Computed values

Calculations on ZnCdTaN3 (C2/m, no. 12) with PET-OMAD-S (machine-learned potential) (remark: doubtful: the cell and its end members may not have kept one structure) yield an energy of mixing from Cd2TaN3 and Zn2TaN3 in the C2/m structure of 6.513 meV/atom.